Sn2GeO6 (space group P4_2/mnm, No. 136), point defect Sb_Sn by the study of a defect (r²SCAN, against HSE06's band edges) → defect formation energy E_f (EF at midgap, most favorable chemical potentials) -1.30 eV
Pd4Zn3Al (space group P4/mmm, No. 123) by DFT (r2SCAN) → net spin moment 0.00 μB per atom
Ca24PdSn3O32 (space group Amm2), (100) surface by DFT (r2SCAN) → surface energy per unit area 0.75 J/m2
monoclinic ZnWO4, ion: O, by: vacancy, directions: 1 by r²SCAN (on a learned potential's structures, which DFT didn't relax again where its forces were small, with any size correction from that potential's own relaxations) (remark: here with no correction for the supercell's size) → migration energy for vacancy-mediated O diffusion along the most favorable pathway 0.93 eV
Y4ON3 (space group I4/mmm, No. 139), (100) surface plane by DFT (r2SCAN) → vacuum work function 1.51 eV
MnTi3O8 (space group C2/m, No. 12) by r²SCAN+U → ρ 3.62 g/cm³, decomposition energy ΔEd (compound minus competing phases) 56 meV per atom
Co3Ni (space group Pm-3m, No. 221), (111) surface plane by DFT (r2SCAN) → vacuum work function 4.98 eV
Ti2Ni3Sb3 (space group Imm2, No. 44) by DFT (r2SCAN) → computed Eg 0.00 eV
SrCa3Hf4O12 (space group Pmc2_1, No. 26) by DFT (r2SCAN) → net spin moment 0.00 μB per atom
Be3Ga2Si6O18 (space group P6/mcc, No. 192) by DFT (PBEsol) → computed lowest direct bandgap 4.77 eV
Mo3Ir (space group Pm-3n, No. 223), (211) surface plane by DFT (PBEsol) → surface energy per unit area 3.14 J/m2
Fe4GaAl3 (space group Cmmm, No. 65) by DFT (r2SCAN) → ρ 6.00 g/cm³, decomposition energy ΔEd (compound minus competing phases) 53 meV per atom, cohesive energy per atom 4.20 eV atom⁻¹, total density of states (TDOS) at EF 0.40 per eV per atom
SrHgO2 (space group R-3m, No. 166) by DFT (r2SCAN) → ρ 6.58 g/cm³, decomposition energy ΔEd (compound minus competing phases) -161 meV per atom, cohesive energy per atom 3.84 eV atom⁻¹
HfSe3 (space group P2_1/m, No. 11), (001) surface plane by the study of adsorption in HSE06 (starting from r²SCAN+rVV10's structures) → E_ads of CO (HSE06) 0.01 eV
MgZnO2 (space group P4/mmm, No. 123), (110) surface plane by DFT (r2SCAN) → surface energy per unit area 0.95 J/m2
Ca4Al2Sb2Te3 (space group R-3m, No. 166) by r²SCAN+rVV10 → ρ 4.21 g/cm³, decomposition energy ΔEd (compound minus competing phases) 30 meV per atom, cohesive energy per atom 3.95 eV atom⁻¹